Within HISS, a Mo atom occupying a Ga lattice site in β-Ga$_2$O$_3$ (space group C2/m) (Ga site surrounded by 4 O atoms averaging 1.84 Å away, m$_{tot}$(q = +3) = 0 μB, m$_{tot}$(q = +2) = 1 μB, q = +2 not in its ground-state configuration) (remark: the host also self-traps holes; such values missed their lab check) is found to have a vertical emission energy if radiative (hole capture at charge +2) of 0.76 eV and a vertical photoionization energy (hole release from charge +3) of 3.48 eV.
A Se atom occupying an O lattice site in baddeleyite (ZrO$_2$) (O site surrounded by 4 Zr atoms averaging 2.21 Å away, m$_{tot}$(q = +4) = 0 μB, m$_{tot}$(q = +3) = 1 μB, q = +3 not in its ground-state configuration) was studied in HISS (remark: it has rearranged away from the named sites; one charge is never the lowest (negative U); such values missed their lab check), where its vertical emission energy if radiative (electron capture at charge +4) equals 0.71 eV and its vertical photoionization energy (electron release from charge +3) equals 5.10 eV.